Formula & Space group & Case & Theory & Remark & Result & lab value \\
\hline
InTaS2 & P-6m2, #187 & - & r2SCAN & - & mass per unit volume 7.14 g/cm³; energy relative to the most stable decomposition products -36 meV/atom; E_coh 5.07 eV atom⁻¹; D(EF) 0.34 per eV per atom & - \\
Be2VN3 & Cmc21, #36 & - & HSEsol & - & calculated Eg 2.96 eV & - \\
Cs2ZnTe2 & Ibam, #72 & - & r2SCAN+rVV10 & - & formation energy from the elements -1.08 eV atom⁻¹ & - \\
W2N & P63/mmc, #194 & - & r2SCAN & - & mass per unit volume 17.44 g/cm³; energy relative to the most stable decomposition products 72 meV/atom; E_coh 7.16 eV atom⁻¹; D(EF) 0.53 per eV per atom & W2N (cubic, Fm-3m): density 17.8 g/cm³ (298 K) \\
SiP & P63/mmc, #194 & - & HSE06 & - & minimum vertical separation between the two lowest conduction bands near the CBM (HSE06, up to 5 eV) 0.06 eV; HSE06-calculated limited DOS effective mass of electrons 1.06 m₀ & - \\
HgZnGa4O8 & F-43m & temperature: 300, bands: hse06, carriers: electrons, doping: 19 & AMSET (r2SCAN's bands fitted to HSE06's, with spin-orbit coupling) & - & n-type carrier mobility at room temperature computed with AMSET 246 cm2/V·s; second-best-axis μn at room temperature computed with AMSET 246 cm2/V·s; polar optical phonon (POP) fraction of intrinsic electron scattering at room temperature 91 %; polar optical phonon scattering rate of electrons in the pure crystal at room temperature 26.2 per ps; electron mobility at n = 10¹⁹ cm⁻³ and 300 K (AMSET) 181 cm2/V·s; electrical conductivity σ calculated with AMSET for 10¹⁹ cm⁻³ electron doping at room temperature 290 S/cm & - \\
TlTbTe2 & R-3m, #166 & - & a thermal average over PBEsol's bands (fitted to HSE06's) & - & electron conductivity mass m*c from the HSE06 band structure 0.876 m₀ & - \\
Be3V2O8 & C2, #5 & - & HSE06 & - & calculated Eg^dir 4.57 eV & - \\
ScZn3 & Pm-3m, #221 & - & r2SCAN & - & volume per atom 16.4 Å³/atom & - \\
Ag8BrCl & P4/nmm & - & rev-vdW-DF2 & - & volume per atom 20.0 Å³/atom & - \\
ZnSiAs2 & I212121, #24 & - & G0W0 with spin-orbit coupling & - & calculated Eg 1.72 eV & ZnSiAs2 (chalcopyrite, I-42d): band gap 1.74 eV (300 K) \\
CdSnI6 & R3, #146 & (10-17) face & r2SCAN+rVV10 & may be polar & surface energy 0.20 J/m2 & - \\
RhSbSe & P213, #198 & wavelength: 980, thickness: 1000, diameter: 20, bias: 1, gap: HSE06, bands: hse06, shift: -0.5 & HSE06, with r2SCAN's spin-orbit correction and a shift set by hand & with an input set by hand & calculated photodiode band gap 0.66 eV & - \\
CaZn7O8 & P3m1, #156 & - & r2SCAN & - & G-modulus 36 GPa; modulus of elasticity in tension 98 GPa & - \\
Mn2SnO6 & P-31m, #162 & - & r2SCAN+U & - & highest magnetic moment on any atom 2.57 Bohr magnetons; spontaneous magnetization 0.77 T; energy of the lowest non-ferromagnetic order relative to the ferromagnetic state 2 meV per magnetic atom & - \\
Th2NpO6 & P-3m1, #164 & - & harmonic phonons (r2SCAN+U, with PBEsol+U's Born charges) & - & lowest optical phonon frequency at Γ from r2SCAN+U (negative if imaginary) 85 cm^-1; highest Γ-point phonon frequency without LO-TO splitting (r2SCAN+U) 560 cm^-1; lowest phonon frequency at cell-doubling wave vectors (r2SCAN+U, negative if imaginary) 53 cm^-1; r2SCAN+U most negative phonon frequency (0 if no imaginary modes) 0 cm^-1; upper limit of the r²SCAN+U phonon spectrum 596 cm^-1; average vibrational frequency from r2SCAN with a Hubbard U correction 298 cm^-1 & - \\
HgBeTe2 & I-42d, #122 & - & r2SCAN & - & formation energy from the elements -0.31 eV atom⁻¹ & - \\
Tm5S7 & C2/m, #12 & - & r2SCAN+rVV10 & - & variation of reflectance R with polarisation at 1064 nm 52 points & - \\
Ni4O5 & I4/m, #87 & - & r2SCAN & - & formation energy from the elements -1.04 eV atom⁻¹ & - \\
LaPd4Ag & Cmmm & (221) surface & r2SCAN & - & work function φ 3.85 eV & - \\
(NO)(B2F7) & P21, #4 & (0 1 1) face & r2SCAN+rVV10 & may be polar & surface energy 0.26 J/m2 & - \\
K2Cu3(SeO3)4 & P-1 & - & r2SCAN+U & - & magnetic moment 0.00 μB/atom & - \\
Dy2O3 & P-3m1, #164 & - & r2SCAN & - & G-modulus 55 GPa; modulus of elasticity in tension 147 GPa & Dy2O3 (Ia-3): Young's modulus 160 GPa (ceramic); Dy2O3 (Mn2O3 type, Ia-3): shear modulus 64.4 GPa (polycrystal, 298 K, resonance) \\
Ca2ReO4(AsO4) & C2, #5 & - & r2SCAN & - & mass per unit volume 5.23 g/cm³; E_coh 5.47 eV atom⁻¹ & - \\